First-principles data

* La-substituted polar orthorhombic HfO2 with La on 6.25% of cation sites and 1.56% of the O sites vacant to compensate it, one Hf30La2O63 quasi-random supercell as a single-domain (111) film, equibiaxial strain of +3%, Voigt axes set with 1 on the long axis and 3 on the polarization vector counted from the fluorite structure: LDA (remark: not checked against measurements) piezoelectric constant e33 -2.02 C/m², piezoelectric constant e31 -3.42 C/m², piezoelectric constant e32 -2.54 C/m², piezoelectric constant e15 -0.51 C/m², piezoelectric constant e24 0.72 C/m²